First-principles data

With DFT-HSE06, we obtain for the (11$\bar{2}$0) facet of MoRu$_{7}$ intermetallic in P$\bar{6}$m2 (d$_{slab}$ = 5.4 Å) a density of states within about 0.2 eV of the Fermi energy of 0.917 states/eV per atom.
With DFT-r2SCAN, we obtain for the (001) surface of HfTi4N4 in I4/m (4.2 Å film) (remark: doubtful) a density of states within about 0.2 eV of the Fermi energy of 0.456 states/eV per atom.
With DFT-PBEsol, we obtain for a (100) slab of Ba$_{3}$Al$_{2}$GeSi (approximately 11 Å thick, indexed in the ordered unit cell, with Cd on the outermost Al sites) a density of states within about 0.2 eV of the Fermi energy of 0.738 states/eV per atom.
Calculations on a (110) slab of Y$_{2}$NiIn intermetallic (ca. 7 Å thick, in the ordered crystal's own setting) with DFT-r2SCAN yield a density of states within about 0.2 eV of the Fermi energy of 0.871 states/eV per atom.
Calculations on a freestanding sheet of niobium titanium tin sulfide (NbTi$_{2}$Sn$_{2}$S$_{10}$) in C2/m (2-layer) with DFT (LDA) (remark: doubtful: the cells may differ in a second way, such as a distortion that only some of them made, so their differences needn't come from the stated change) yield a density of states within about 0.2 eV of the Fermi energy of 0.165 states/eV per atom.
With r2SCAN+D4, we obtain for the (100) facet of CaAl$_{4}$ intermetallic in I4/mmm (d$_{slab}$ = 4.3 Å) (remark: doubtful) a density of states within about 0.2 eV of the Fermi energy of 0.511 states/eV per atom.
With DFT-r2SCAN, we obtain for the W$_{2}$MoGe$_{2}$Si$_{4}$ (110) surface in I4mm (d$_{slab}$ = 6.9 Å) a density of states within about 0.2 eV of the Fermi energy of 0.678 states/eV per atom.
Calculations on the (11$\bar{2}$0) facet of titanium vanadium carbide (TiVC$_{2}$) in P6$_{3}$/mmc (d$_{slab}$ = 7.4 Å) with DFT-HSE06 (remark: doubtful: the cells may be in different spin or electronic states, so their differences needn't come from the stated change) yield a density of states within about 0.2 eV of the Fermi energy of 0.206 states/eV per atom.